[EAM (force field)] AlCu2Pt (Fm-3m) (remark: doubtful: the cell is unstable against strain in DFT): shear modulus (Hill average) = 26.18 GPa, Young's modulus (Hill average) = 73.80 GPa, elastic constant C11 = 139.7 GPa, elastic constant C12 = 134.0 GPa, elastic constant C44 = 74.08 GPa, Poisson's ratio (Hill average) = 0.409
[PBEsol] Zn4Se3S (P-43m): shear modulus (Hill average) = 29.62 GPa, Young's modulus (Hill average) = 77.60 GPa, highest zone-centre vibration of the computed cell = 286.8 cm⁻¹, energy of mixing from ZnSe and ZnS in the F-43m structure = 7.298 meV/atom, Poisson's ratio (Hill average) = 0.310, longitudinal speed of sound in a polycrystal = 4.593 km/s
[PBEsol] antifluorite K2Se (Fm-3m): shear modulus (Hill average) = 8.76 GPa, Young's modulus (Hill average) = 22.52 GPa, elastic constant C11 = 30.82 GPa, elastic constant C12 = 10.79 GPa, elastic constant C44 = 8.01 GPa
[PET-OMAD-S (machine-learned potential)] 3C-AlN: shear modulus (Hill average) = 114.7 GPa, Young's modulus (Hill average) = 287.5 GPa, elastic constant C11 = 282.9 GPa, elastic constant C12 = 149.6 GPa, elastic constant C44 = 165.0 GPa, Poisson's ratio (Hill average) = 0.253 [experiment: AlN (P63mc): shear modulus 128 GPa (isotropic average), Young's modulus 310 GPa (ceramic, 99.8% pure), Poisson's ratio 0.25 (ceramic, hot-pressed)]
[PET-MAD-S 1.6 (machine-learned potential)] AgSc3N (Pm-3m): shear modulus (Hill average) = 68.74 GPa, Young's modulus (Hill average) = 173.0 GPa, elastic constant C11 = 204.4 GPa, elastic constant C12 = 76.93 GPa, elastic constant C44 = 72.28 GPa, Poisson's ratio (Hill average) = 0.259
[PET-MAD-S 1.6 (machine-learned potential)] GaBP2 (R3m): shear modulus (Hill average) = 81.08 GPa, Young's modulus (Hill average) = 195.9 GPa, elastic constant C11 = 212.5 GPa, elastic constant C12 = 50.89 GPa, elastic constant C13 = 51.19 GPa, elastic constant C33 = 284.1 GPa
[PET-OMat-S (machine-learned potential)] In2CuCo (Fm-3m): shear modulus (Hill average) = 26.20 GPa, Young's modulus (Hill average) = 72.37 GPa, elastic constant C11 = 114.3 GPa, elastic constant C12 = 94.86 GPa, elastic constant C44 = 49.62 GPa, Poisson's ratio (Hill average) = 0.381
[PET-MAD-S 1.6 (machine-learned potential)] NbZr2HfN4 (P-6m2): shear modulus (Hill average) = 174.3 GPa, Young's modulus (Hill average) = 420.2 GPa, elastic constant C11 = 485.5 GPa, elastic constant C12 = 128.2 GPa, elastic constant C13 = 94.47 GPa, elastic constant C33 = 533.8 GPa
[PET-OMAD-S (machine-learned potential)] Al2SbP (P3m1): shear modulus (Hill average) = 30.41 GPa, Young's modulus (Hill average) = 78.54 GPa, elastic constant C11 = 102.5 GPa, elastic constant C12 = 44.76 GPa, elastic constant C13 = 36.17 GPa, elastic constant C33 = 126.3 GPa
[LDA] rock-salt RbH: shear modulus (Hill average) = 9.03 GPa, Young's modulus (Hill average) = 23.28 GPa, elastic constant C11 = 34.72 GPa, elastic constant C12 = 10.30 GPa, elastic constant C44 = 7.36 GPa
[PBEsol] Cs4Cl3F (Pm-3m): shear modulus (Hill average) = 7.24 GPa, Young's modulus (Hill average) = 18.86 GPa, highest zone-centre vibration of the computed cell = 124.5 cm⁻¹, Poisson's ratio (Hill average) = 0.302, longitudinal speed of sound in a polycrystal = 2.683 km/s, transverse speed of sound in a polycrystal = 1.428 km/s
[PBEsol] CdK4Sb2 (R-3m): shear modulus (Hill average) = 6.18 GPa, Young's modulus (Hill average) = 16.14 GPa, elastic constant C11 = 24.62 GPa, elastic constant C12 = 7.89 GPa, elastic constant C13 = 6.49 GPa
[PET-OMat-S (machine-learned potential)] WTa2Pt (P4/mmm): shear modulus (Hill average) = 77.93 GPa, Young's modulus (Hill average) = 210.6 GPa, elastic constant C11 = 338.9 GPa, elastic constant C12 = 154.6 GPa, elastic constant C13 = 207.0 GPa, elastic constant C33 = 308.5 GPa
[PBEsol] layered RhLiO2 (R-3m): shear modulus (Hill average) = 50.70 GPa, Young's modulus (Hill average) = 134.7 GPa, elastic constant C11 = 259.7 GPa, elastic constant C12 = 121.8 GPa, elastic constant C13 = 75.19 GPa
[PET-OMAD-S (machine-learned potential)] CuIr3 (P-6m2): shear modulus (Hill average) = 151.1 GPa, Young's modulus (Hill average) = 389.1 GPa, elastic constant C11 = 584.2 GPa, elastic constant C12 = 185.2 GPa, elastic constant C13 = 184.8 GPa, elastic constant C33 = 479.7 GPa
[PET-OMAD-S (machine-learned potential)] face-centered cubic Ru: shear modulus (Hill average) = 204.7 GPa, Young's modulus (Hill average) = 508.0 GPa, elastic constant C11 = 545.4 GPa, elastic constant C12 = 217.6 GPa, elastic constant C44 = 237.5 GPa, highest zone-centre vibration of the computed cell = 156.2 cm⁻¹ [experiment: Ru (P63/mmc): shear modulus 168.6 GPa, Young's modulus 411.88 GPa]